According to PBE+D3(BJ), TaMoSe4 (Cm) has a volume of 20.2 Å³/atom.
According to PBE+D3(BJ), Mo2 S3 Se3 W1 (#8) has a volume of 18.5 Å³/atom.